Simulation summary

When substitutional carbon on the silicon site in the vicinity of the polar-face 4H-SiC/SiO2 interface (interface 2 between 4H-SiC (C face, (000-1)) and amorphous SiO2, 1.3 Å into the SiO2, 4 O nearest neighbours) is calculated with HISS (remark: one site in one model; a metastable level in HSE06; the same calculation in HSE06 missed its lab check), the (+2/+1) charge transition level above the VBM of 4H-SiC is 0.36 eV and the (+1/0) charge transition level above the VBM of 4H-SiC is 0.11 eV. We ran ωB97M-V on a saddle from the learned potential OrbMol-v2 on the gas-phase oxidative addition NbHCp2 + CH3OH → NbH2(CH3O)Cp2 (remark: not checked against measurements; DFT didn't confirm this saddle) and found that its transition-state electronic energy relative to the separated reactants, triplet path is 222.4 kJ/mol. We ran PBE0-D3(BJ)/SMD//B3LYP-D4 on the aqueous cleavage of the Si-O bond of Si(C(CH3)3)(OH)2-OSiH3 (a cluster model of a low-k film or a silane's monolayer) by HF (3 further explicit waters, etchant at 1 mol/L, associative path) (remark: this method missed its lab check) and found that its overall free-energy barrier ΔG‡ (25 °C, largest climb from the reactants or any earlier minimum) is 81.1 kJ/mol and its log10 of the Eyring rate constant per bond (s⁻¹) at 25 °C and 1 M etchant is -1.4. We ran rev-vdW-DF2 on SiI2OH on Si-terminated Mo5Si3(110) (remark: some starts fell apart, so it may be short-lived) and found that its sum of net atomic Bader charges over the adsorbate is -0.36 e, its adsorption-induced work function shift Δφ for a surface area of 1.01 nm² per adsorbate is 0.14 eV and its harmonic ν_max of the adsorbate is 3579 cm^-1. When O on P's site next to P on In's site in zinc-blende InP (F-43m) (charge +1, C3v symmetry, local vibrational mode: the 6th highest of 7 found about its light atoms, in a phonon gap) is calculated with r2SCAN (remark: further local modes may be missing), the fraction of the mode's kinetic energy localized on the defect's P atom is 0.50, the fraction of the mode's kinetic energy on one P atom 2.27 Å from the defect P (largest among 3 such atoms) is 0.08, the mode kinetic energy fraction on the 2nd largest contributor of the 3 P neighbors 2.27 Å from the defect's P is 0.07, the fraction of the mode's kinetic energy on one P atom 2.27 Å from the defect P (3rd largest among 3 such atoms) is 0.06, the proportion of the vibrational mode's kinetic energy carried by an In neighbour 2.17 Å away from the O of the defect (greatest share of 3 such neighbours) is 0.02 and the fraction of the mode's kinetic energy on an In atom 2.17 Å from the defect's O (2nd largest fraction among 3 such atoms) is 0.02. When a nearest-neighbor Cu_Zn–Sn_Zn pair in wurtzite ZnO (P63mc) (charge +2, spin 1/2, about C1 symmetry, nucleus: Cu with 4 O at 1.89 to 2.30 Å, part of the defect and with the most spin) is calculated with HSE06, the spin-up minus spin-down electron count in the atom's Voronoi cell is 0.777 electrons, the PAW-sphere s spin population of the atom is 0.006 electrons, the p contribution to the site's PAW-sphere spin magnetisation is 0.009 electrons and the d-orbital spin population in the atom's PAW sphere is 0.753 electrons. When an N atom (bonded to 2 C and Hf; one of 2 alike) of intact adsorbed Hf(NEtMe)4 on bare Al(111) (coverage 0.69 per nm²) is calculated with r²SCAN ΔSCF on r²SCAN+rVV10 geometries (remark: not checked against measurements; the hole is probably overscreened in this small cell), the core-level N 1s binding-energy shift (relative to N bonded to 2 C and Hf in gaseous Hf(NEtMe)4, after adding the adsorbate-free surface's work function) is -0.09 eV and the final-state (screening) part of the N 1s shift (relative to N bonded to 2 C and Hf in gaseous Hf(NEtMe)4, after adding the adsorbate-free surface's work function) is -1.63 eV. When one Au adatom at the A step of Mg(0001), the step with a square microfacet is calculated with PBEsol (remark: the same calculation in r2SCAN+rVV10 missed its lab check on metal adatoms; the adatom is metastable, as it's lower once it enters or rearranges the surface), the step-foot adsorption energy, E_ads = E(slab+atom) − E(slab) − E(atom) is -4.553 eV. When a nearest-neighbor Ge_Si–Hf_Si pair in beta-Si3N4 (P63/m) (net spin moment: 1 μB for charge -1, 0 μB for charge -2, metastable defect configuration for charge -1) is calculated with HISS (remark: it has rearranged away from the named sites; one charge is never the lowest (negative U); one vibration describes it poorly; such barriers missed their lab check, and real ones can be far lower), the height of the crossing point above the initial-state minimum in the configuration coordinate diagram, electron capture at q = -1 is 2.03 eV, the Marcus barrier for electron capture in charge state -1 is 0.35 eV and the nonradiative hole capture barrier in the Marcus approximation, charge state -2 before capture is 0.66 eV. We ran r²SCAN+rVV10 with PBEsol's Born charges and ε∞ on perovskite SrHfO3 with 4 Sn for Hf in 8 formula units (one quasi-random cell, stress-free, space group P-1, pseudocubic axes a ≤ b ≤ c, single domain at 0 K and fixed strain) (remark: not checked against measurements) and found that its ε_r along a between E = −1 and +1 MV/cm is 20.5, its induced dipole moment per unit volume along a at 1 MV/cm is 1.73 μC cm⁻² and its volumetric energy density on charging to 1 MV cm⁻¹ along a is 0.86 J/cm³. We ran rev-vdW-DF2 on CO_ad on the RhAl(110) facet terminated by both Al and Rh in the presence of 11.9 preadsorbed aluminum atoms per nm² (lateral cell area: 1.01 nm²) (remark: the surface itself rearranges) and found that its minimum adsorbate–surface C–Al distance is 2.01 angstrom, its minimum adsorbate–surface C–Rh distance is 2.34 angstrom, its minimum adsorbate–surface O–Al distance is 1.89 angstrom and its C-O bond length of the adsorbed species is 1.47 angstrom. When the nonpolar Pbcn phase of ZrO2 with 6.25% cation-site Sc and 3.12% anion-site Cl substitution (zero stress, one Zr30Sc2O62Cl2 special quasirandom structure (SQS)) is calculated with HSE06 on r²SCAN+rVV10 geometries (remark: not checked against measurements), the total energy difference with respect to the polar Pca2_1 polymorph is 11.1 meV per formula unit. We ran r2SCAN on Ni solute at the Σ9 (221)[1-10] STGB in fcc Rh (Rh-site substitution, solute areal density 2.31 nm⁻²) and found that its nearest-neighbour Ni–Rh spacing (minimum) is 2.59 angstrom, its Bader charge of the Ni solute is 0.26 e and its extra boundary-normal displacement of the grains compared with the clean boundary (positive = expansion) is -0.04 angstrom. When vacancy-mediated migration of Ca in cubic AlRu (Pm-3m) (Al-site substitutional–vacancy pair, vacancy also on the Al site) is calculated with PBEsol on r²SCAN geometries (remark: not checked against measurements; the vacancy wasn't relaxed in its final electronic state; in the lowest pair an atom of Ru has filled the Al vacancy and left its own site empty), the solute–vacancy binding energy (positive = attractive) is 0.69 eV. When the complex formed by a S-for-C substitution and a vanadium-for-Si substitution in 4H-SiC (4H polytype, charge +1, spin 1, on the quasi-cubic site of C and the quasi-cubic site of Si, about C3v symmetry, nucleus: S with 3 Si at 2.18 Å and 1 V at 2.31 Å, part of the defect, 2.31 Å from the atom with the most spin) is calculated with PBEsol on HSE06 geometries (remark: the isotropic part lacks core polarization), the isotropic ³³S hyperfine constant is -9.86 MHz and the ³³S axial hyperfine coupling constant b (where A∥ = a + 2b) is -0.35 MHz. When an O atom (neighbours In at 2.06 Å (which has 4 O), In at 2.06 Å (5 O), In at 2.12 Å (6 O)) in amorphous indium gallium oxide with an atomic In:Ga ratio of 2:1 (pristine structure from quench run 7, 1 eV line broadening, absolute energy scale set by the measured peak of ZnO) is calculated with LAK with a full core hole on r²SCAN geometries (remark: not checked against measurements; a learned potential made the glass), the peak absorption cross section at the oxygen K edge (1st peak out of 4) is 0.95 Mb, the O K-edge absorption cross section at the 2nd of 4 peaks is 0.67 Mb, the O K-edge absorption cross section at the 3rd of 4 peaks is 0.77 Mb and the O K-edge absorption cross section at the 4th of 4 peaks is 0.45 Mb.